First-principles data

compound  case  functional  remark  result
amorphous HfO2 with 6.7 OH/nm²  reaction Hf(NMe2)4 → HfC8H24N4(H)* (in which the surface's O-H bond parts, with what it took from the surface in brackets; Hf(NMe2)4 = tetrakis(dimethylamido)hafnium) at a full inhibitor layer of (dimethylamino)dimethyl(3,3,3-trifluoropropyl)silane (bound by SiMe2(C2H4CF3)(NMe2) + H* → SiC5H10F3* + C2H7N; 1.7 per nm²), less one molecule per cell,, 1.19 nm² cell, gas at 10 Pa  transition-state theory on optB88-vdW//r2SCAN+rVV10  not checked against measurements; one patch of a glass that a learned potential made; with estimated vibrations  log10(k/s⁻¹) from the adsorbed state at 250 °C 8.6
bare copper(111)  reaction Ir(MeCp)(chd) → Ir(MeCp)* + chd* (Ir(MeCp)(chd) = (1,3-cyclohexadiene)(methylcyclopentadienyl)iridium), 0.88 nm² cell, gas at 10 Pa  transition-state theory on optB88-vdW//r2SCAN+rVV10  r2SCAN+rVV10 missed its lab check on sticking probabilities; with estimated vibrations  log10(k/s⁻¹) from the adsorbed state at 250 °C 4.7
TiN(111), with a full layer of NH in the places of the next N  reaction N-H* + MoOCl4 → N-MoCl4(OH)*, 0.93 nm² cell, gas at 10 Pa  transition-state theory on optB88-vdW//r2SCAN+rVV10  r2SCAN+rVV10 missed its lab check on sticking probabilities; crowded by its periodic images; the adsorbed molecule is an ion  log10(k/s⁻¹) from the adsorbed state at 250 °C -0.5
bare ruthenium(0001)  reaction TaCl5 → TaCl4* + Cl* at a full inhibitor layer of butanethiol (bound by BuSH → C4H9S* + ½ H2; 5.7 per nm²), 1.57 nm² cell, gas at 10 Pa  transition-state theory on rev-vdW-DF2//r2SCAN+rVV10  not checked against measurements; an unconfirmed saddle; the inhibitors move aside, over an unknown barrier; with estimated vibrations  log10(k/s⁻¹) from the adsorbed state at 400 °C -1.9
amorphous Al2O3 at 7.2 OH·nm⁻² bearing the O-Mo(PhEt)(PhEt·H)* species left when Mo(PhEt)2 reacts with O-H* and the H goes onto one ethylbenzene ring  reaction Mo(PhEt)(PhEt·H)* + H2 → Mo(PhEt·H)(H2)* + PhEt, 2.22 nm² cell, gas at 10 Pa  transition-state theory on ωB97M-V//r2SCAN+rVV10  not checked against measurements; a lower path may exist; one patch of a glass that a learned potential made; the slab has a lower form; with estimated vibrations  log10(k/s⁻¹) from the adsorbed state at 250 °C -1.5
F-terminated amorphous SiO2 (4.1 F nm⁻²)  reaction MoOCl4 → MoOCl4* (with its Mo=O added across a bond of the surface's Si, which opens), 1.45 nm² cell, gas at 10 Pa  transition-state theory on rev-vdW-DF2//r2SCAN+rVV10  this method missed its lab check on sticking probabilities; a higher saddle may lie on the way; one patch of a glass that a learned potential made; the slab has a lower form; with estimated vibrations  log10(k/s⁻¹) from the adsorbed state at 250 °C 0.1
W(110) with a (2×1) array of threefold-coordinated O adatoms at a coverage of 0.5 ML  reaction HfCl4 → HfCl3* + Cl* at a full inhibitor layer of aniline (bound by aniline → C6H6N* + ½ H2; 3.5 per nm²), 1.70 nm² cell, gas at 10 Pa  transition-state theory on optB88-vdW//r2SCAN+rVV10  not checked against measurements; the top may be a constrained point on the way into the layer; with estimated vibrations  log10(k/s⁻¹) from the adsorbed state at 250 °C -3.1